DFT results

Compound, System, Theory, Remark, ¹⁷O NMR quadrupolar coupling parameter C_Q [MHz], EFG asymmetry parameter η
amorphous InGaZnO4 with a low mass density of 5.53 g cm⁻³, "O atom (bonded to 2 In and 1 Ga; 2.90 Å from the defect) at interstitial H (charge -1; as H on metal; nearest metals Ga at 1.5 Å, Ga at 2.5 Å, Zn at 2.8 Å, Ga at 3.3 Å and Ga at 3.4 Å)", DFT-r2SCAN, such values missed their lab check; a learned potential made the glass; usually not the lowest form at this charge; includes a lasting rearrangement of the glass, 4.38, 0.70